α-cristobalite SiO2(101) with 4.9 Si-H per nm², etch step (*O)3SiH + HF(g) → (*O)3SiF + H2(g) (HF replacing H), periodic slab with a lateral area of 1.63 nm² by rev-vdW-DF2//r2SCAN+rVV10 (remark: r2SCAN+rVV10 missed its lab check on barriers) → E(TS) − E(adsorbed reactants) 1.48 eV, TS energy relative to isolated reactants 1.19 eV, reverse activation energy relative to the adsorbed products 2.62 eV
otherwise Cl-covered Si(001)-2×1, reaction BH3(g) → BH2* + H* (dissociative adsorption) at the two atoms of one dimer (bare Si and bare Si), 2.36 nm² cell by HSE06-D3(BJ)//r2SCAN+rVV10 with a ωB97M-V cluster correction (remark: r2SCAN+rVV10 missed its lab check on barriers; a higher saddle may lie on the way; the saddle covers only a later part of the step) → activation barrier from the start of the path -0.01 eV, ETS relative to separated reactants -2.13 eV, ΔE‡_rev 0.10 eV
Si0.5Ge0.5(100)(2×1) with two H per dimer (one on each atom), etch step (*Ge)2(*SiH)Ge(OH) + H2O(g) → (*Ge)(*SiH)Ge(OH)2 + *GeH (H2O breaking the Ge-Ge back bond), periodic slab with a lateral area of 1.22 nm² by HSE06-D3(BJ)//r2SCAN+rVV10 (remark: r2SCAN+rVV10 missed its lab check on barriers; one random arrangement of the alloy) → E(TS) − E(adsorbed reactants) 1.76 eV, TS energy relative to isolated reactants 1.31 eV, backward activation energy Ea,b 0.81 eV